WC predicts that SrCuCrAs2 [I-4m2] (remark: doubtful: it includes the strain energy of another functional's geometry) has a formation energy from the elements of -0.53 eV/atom. LDA predicts that the (11-20) surface of InSbO3 [R3m] (5.9 Å film) (remark: doubtful: the cells may differ in a second way, such as a distortion that only some of them made, so their differences needn't come from the stated change) has an ionisation energy of 6.87 eV. AM05 predicts that Nb4NiAs [P4/mcc] has a D(E) averaged from about 0.4 eV below to about 0.4 eV above E_F of 0.883 states/eV per atom. HISS gives the (110) surface of Pt3AuZn4 [P4/mmm] (4.0 Å film) a WF of 4.75 eV. r2SCAN predicts that an oxygen substitutional on fluorine (OF) in NaRhF6 [Fm-3m] (4.17% O) (remark: doubtful: the average over energy may be far from the value at the Fermi level itself, and can even change the other way) has a D(E) averaged from about 0.4 eV below to about 0.4 eV above E_F of 0.370 states/eV per atom. r²SCAN+SOC gives Cs2WClBr5 [I4mm] a D(E) averaged from about 0.4 eV below to about 0.4 eV above E_F of 0.677 states/eV per atom. r2SCAN gives CaZrGeO5 [P-1] a lattice parameter a of 5.578 angstrom, a b-axis length of 5.791 angstrom and a unit-cell parameter c of 7.469 angstrom. vdW-DF2 predicts that CrGaS3 [Cmc2_1] has an electron effective mass of 1.06 m_0. vdW-DF-cx gives Sr3CaZn4O8 [Pm] (remark: doubtful: it includes the strain energy of another functional's geometry) a formation energy from the elements of -2.38 eV/atom. PBEsol gives a neutral arsenic-on-indium antisite defect (AsIn) (site 1 of 4) in In8As7Sb [R3] (32-atom cell, from the pure elements) a defect formation enthalpy ΔH_f of 0.88 eV. HSE06 gives YAgS2 [P-42_1m] a formation energy from the elements of -1.55 eV/atom. In the lab, BaBi2O6 (P-31m) shows a band gap of 1.93 eV (PbSb2O6 type). HSE06 predicts that BaBi2O6 [P-31m] has a calculated bandgap of 2.96 eV. PBEsol gives V2W7 [P-3m1] a D(E) averaged from about 0.4 eV below to about 0.4 eV above E_F of 0.437 states/eV per atom. PBEsol predicts that Ba2SnBi2 [P4/mbm] has an atomic volume of 36.5 Å3/atom. r2SCAN predicts that Mg2SnGe2O8 [C2/m] (remark: doubtful: the cell and its end members may not have kept one structure) has an energy relative to the composition-weighted average of Mg2Ge3O8 and Mg2Sn3O8 in their C2/m forms of 23.25 meV atom⁻¹. r²SCAN+rVV10 gives the (100) surface of Pb4SnS5 [I4/m] (9.3 Å film) (remark: doubtful: the cells may differ in a second way, such as a distortion that only some of them made, so their differences needn't come from the stated change) a surface energy σ of 0.45 J m⁻². PBEsol+D3(BJ) gives the (11-20) surface of In4P3As [R3m] (10.5 Å film) an ionisation energy of 5.05 eV. HSE06 gives a neutral Sn-on-Ir antisite (5-fold site) in CaIr2Sn2 [P4/nmm] (30-atom cell, from the pure elements) (remark: doubtful: it includes the strain energy of another functional's geometry) a defect formation enthalpy ΔH_f of 1.38 eV. SOGGA gives Mg8Pt2Ni [C2/m] a D(E) averaged from about 0.4 eV below to about 0.4 eV above E_F of 0.390 states/eV per atom. AM05 gives Hf5Sn3B4N4 [Cm] a D(E) averaged from about 0.4 eV below to about 0.4 eV above E_F of 0.257 states/eV per atom. PBEsol predicts that a neutral tin vacancy defect (VSn) in Pt5Sn [Cmmm] (36-atom cell, Sn-rich) has a defect formation enthalpy ΔH_f of 2.43 eV. LDA predicts that a sulfur substitutional on selenium (SSe) (site 1 of 2) in 3R-niobium(IV) selenide (1 in 32) (remark: doubtful: the cells may differ in a second way, such as a distortion that only some of them made, so their differences needn't come from the stated change) has a D(E) averaged from about 0.4 eV below to about 0.4 eV above E_F of 0.691 states/eV per atom. PBEsol predicts that a rhodium substitutional on iridium (RhIr) in UIr3B2 [P6/mmm] (1 in 18) has a lattice parameter a of 5.396 angstrom, a unit-cell parameter c of 3.132 angstrom, a mean distance between the dopant and its 4 nearest neighbours of 2.195 angstrom and a per-atom volume change ΔV/V_0 of -0.148 %. MS-PBEl gives a neutral aluminum interstitial (Al_i) in CaCuAl [I4/mmm] (30-atom cell, from the pure elements) (remark: doubtful: it includes the strain energy of another functional's geometry) a defect formation enthalpy ΔH_f of 1.03 eV. r2SCAN gives K substituting for Ba in BaMg2AuAg [I4mm] (1 in 5) a D(E) averaged from about 0.4 eV below to about 0.4 eV above E_F of 0.479 states/eV per atom. r²SCAN+rVV10 predicts that the (100) surface of InAlPAs [Pmn21] (8.2 Å film) has an ionisation energy of 5.66 eV. HSE06 predicts that YSc2Pd4Zn [R-3m] has a D(E) averaged from about 0.4 eV below to about 0.4 eV above E_F of 0.507 states/eV per atom. rev-vdW-DF2 gives an isolated sheet of Hf3ZrS8 [R-3m] (2 layers) an ionisation energy of 6.51 eV. HSE06 gives the (11-20) surface of MoRuGe [P-6m2] (8.4 Å film) a WF of 4.53 eV. LDA predicts that ScZrZn2 [Fm-3m] has a bulk modulus of 107 GPa. BEEF-vdW predicts that CaNi3Si2 [P6/mmm] has a D(E) averaged from about 0.4 eV below to about 0.4 eV above E_F of 0.561 states/eV per atom. optPBE-vdW predicts that the (100) surface of LaNi9In2 [P4/mbm] (12.3 Å film) has a WF of 4.72 eV.